| Compound | System | Method | Remark | ¹⁷O C_Q [MHz] |
|---|---|---|---|---|
| amorphous InGaZnO4 of low density (5.53 g/cm³) | O atom (bonded to 1 In, 1 Ga and 2 Zn; 2.82 Å from the defect) at interstitial H (charge -1; as a hydroxyl; nearest metals Ga at 2.4 Å, Ga at 2.5 Å, Zn at 2.5 Å, Zn at 2.7 Å and In at 2.9 Å) | HSE06 on r2SCAN geometries | such values missed their lab check; a learned potential made the glass; metals trap two of the electrons, and in HSE06 such forms are almost never as stable as charge +1; includes a lasting rearrangement of the glass | -1.70 |